Computed values

TiNbMo4 (space group Cmmm), (010)-oriented surface, 14.3 Å film by PBEsol => calculated energy band gap 0.00 eV
InSiTeS2, free-standing 2D crystal by r2SCAN => calculated energy band gap 1.82 eV
Li3Ag3Au5 (space group Cm) by vdW-DF-cx => calculated energy band gap 0.00 eV
Ti2Ge (space group I4/mmm), (001)-oriented surface, 21.4 Å film by HSE06 => calculated energy band gap 0.00 eV
MnZnF4 (space group P21/c), (010)-oriented surface, 7.2 Å film by r2SCAN (remark: not the ground state) => calculated energy band gap 2.29 eV
SrZnInGa2 (space group C2) by SOGGA11 => calculated energy band gap 0.00 eV
SnGe2Si2C (space group Cm) by HSE06 => calculated energy band gap 0.00 eV
ScAu5 (space group P-62m), (10-10) surface, 13.0 Å film by WC => calculated energy band gap 0.00 eV
Na2LaYTe2S2 (space group P2/m) by vdW-DF2 => calculated energy band gap 1.63 eV
Ca4Ag2ZnGa (space group R-3m) by HSEsol => calculated energy band gap 0.00 eV
RuCoNi (space group I4mm), (110)-oriented surface, 10.8 Å film by PBEsol => calculated energy band gap 0.00 eV
LiAuS2 (space group C2/m), (100) surface, 13.4 Å film by HSEsol => calculated energy band gap 1.10 eV